Calculated properties

crystal  space group  theory  states at the Fermi level [per eV per atom]
CuIn4  I4/mmm  r²SCAN  0.34
SrRaN4  #5  r²SCAN  0.25
Cu2HgGeTe2Se2  C2  r2SCAN+rVV10  0.010
Ta2V4In3C3  C2/c  r²SCAN  0.52
Ti2RuIr  P4/mmm  r²SCAN  0.67
Mn12Hf2P7  #174  r²SCAN  0.53
AgGa2Al2  R-3m  r²SCAN  0.35
W6BaO18  #12  r2SCAN+U  0.11
NbRb6I12  #148  r2SCAN+rVV10  0.76
ordered Mg0.75Zn0.25Zr3  #123  r²SCAN  0.90
Al4Pd4Sr3  #71  r²SCAN  0.37
In2Au13  #2  r²SCAN  0.29
MnHf5Sb2  #140  r²SCAN  0.75
Pt6ThCe  #123  r²SCAN  0.63
AlSnSe2  I4/mcm  r2SCAN+rVV10  0.29
Ba4PAt3  #65  r2SCAN+rVV10  0.49
AuRh4Nb5  #123  r²SCAN  0.82
ordered Mg3In0.5Ga1.5  #11  r²SCAN  0.36
Y4Ag2GaAl  R-3m  r²SCAN  0.58
Hf2RhSi2  P4/mbm  r²SCAN  0.45
CuPdCaSr  #38  r²SCAN  0.43
YFe6Ga6  Immm  r²SCAN  0.42
AlRh3Ca2Si4  #115  r²SCAN  0.50
NpTe3  #63  r2SCAN+rVV10  0.28
ZnEu2P2  #36  r²SCAN  0.15
Ca13Mg2  P-1  r²SCAN  1.13
CrTaSe4  P2/m  r2SCAN+rVV10  0.14
Y2MnPt7P3  I-4m2  r²SCAN  0.36
SbAs2  C2/m  r2SCAN+rVV10  0.13
Y4Pd5Pt  C2/m  r²SCAN  0.45
AlSrSi  #109  r²SCAN  0.41
Al2Ru2Mg  #127  r²SCAN  0.30